Simulation summary

PdTa2Se4S2 [#12] was studied in r²SCAN+rVV10, where its bulk modulus equals 44 GPa.

Within r2SCAN, Sc5Se6 [#12] is found to have a bulk modulus of 74 GPa.